We ran HSE06 with independent particles on Mg2Ge3O8 (space group C2/m, No. 12) (wavelength: 589) and found that its HSE06 absorption coefficient at 589 nm is 0 per μm, its electronic dielectric constant ε∞ (HSE06, IPA) is 3.12 and its Abbe number νd calculated with HSE06 bands is 60.3.
When Hg2SnSiAs4 (space group I-4) is calculated with r2SCAN, the MFP below which phonons contribute 50% of κ_lat at 300 K (r²SCAN, BTE) is 18.0 nm and the fractional four-phonon contribution to the inverse lifetime of heat-carrying phonons at 300 K from Boltzmann transport theory at the r2SCAN level is 31.2 %.
We ran r2SCAN on AuCu3-type NpPd3 and found that its net magnetic moment μ is 0.0 Bohr magnetons per atom.
When half-Heusler MgAuSn is calculated with the Boltzmann equation for a metal (on r2SCAN's electron-phonon coupling, with PBEsol's spin-orbit correction), the electronic mean free path ℓ at T = 300 K is 15.3 nm, the phonon contribution to the electrical resistivity at 300 K at the r2SCAN level, with any spin-orbit coupling (SOC) correction included is 8.54 μΩ-cm, the ρ(300 K) for 8 nm × 8 nm wire (r2SCAN, SOC-corrected where applicable) is 22.0 μΩ-cm, the Drude relaxation time at 300 K (r2SCAN, with any spin-orbit correction) is 13.9 fs, the maximum-to-minimum directional resistivity ratio from r2SCAN with any spin-orbit coupling correction is 1.00 and the phonon-limited resistivity at 300 K along the most conductive direction (r2SCAN, with any spin-orbit correction) is 8.54 μΩ-cm.
When the yttrium molybdenum oxide Y3MoO6 (space group R-3, No. 148) is calculated with r2SCAN+U, the V/N is 14 Å3/atom.
When the (104) surface of ErNi2Si2 (space group I4/mmm) (no spin) is calculated with r2SCAN, the γ_surf is 1.8 J/m2.
We ran r2SCAN+U on the magnesium iron vanadium oxide Mg14FeVO16 (space group Pmmm, No. 47) and found that its r2SCAN+U BTE phonon MFP at 50% thermal conductivity accumulation at 300 K is 177.3 nm and its four-phonon contribution to the total scattering rate of heat-carrying phonons at 300 K (BTE, r2SCAN+U) is 3.8 %.
When the (001) surface of KDySe4 (space group P4/nbm) is calculated with r2SCAN+rVV10, the γ_surf is 0.5 J/m2.
When the barium vanadium oxide Ba3V4O13 (space group C2/c, No. 15) is calculated with PBEsol, the G-modulus is 15 GPa and the modulus of elasticity in tension is 41 GPa.
When SrGeO3 (space group P21/c) is calculated with r2SCAN, the ΔEf is -2.5 eV/atom.
We ran HSE06 on SrHF3 (space group Pnma, No. 62) and found that its calculated electronic band gap is 9.8 eV.
When Cu2CdSiSe4 (space group Pmn21, No. 31) is calculated with r2SCAN, the ΔEf is -0.5 eV/atom.